DFT results

Crystal & Space group & Case & Theory & Remark & Result \\
\hline
Ba2MgReO6 & Fm-3m & (100) surface, ending in O over 2 Ba & r2SCAN & - & work function φ 1.81 eV \\
KBePO4 & Pna21 & Ga on Be's site, in the growth that favours it most & r2SCAN with HSE06 band edges & - & formation energy at the VBM for charge state +1 -2.98 eV; formation energy at the VBM for charge state 0 1.98 eV; formation energy at the VBM for charge state -1 6.46 eV \\
orthorhombic calcium tin oxide (Ca$_{2}$SnO$_{4}$) & Pbam & $\mathrm{Li_{Ca}}$ & r2SCAN with HSE06 band edges & - & spectral width of the emission at room temperature (e⁻ capture, initial q = 0) 0.64 eV \\
rhombohedral ordered Mg$_{0.8}$Zn$_{0.2}$Se & R3m & $\mathrm{V_{Zn}}$ & HSE06 & further charges may be stable & (2+/0) charge transition level above the VBM 0.81 eV; (2+/0) charge transition level below the CBM 2.24 eV; (0/−) charge transition level above the VBM 1.39 eV; (0/−) charge transition level below the CBM 1.65 eV; (−/2−) charge transition level above the VBM 1.42 eV; (−/2−) charge transition level below the CBM 1.63 eV \\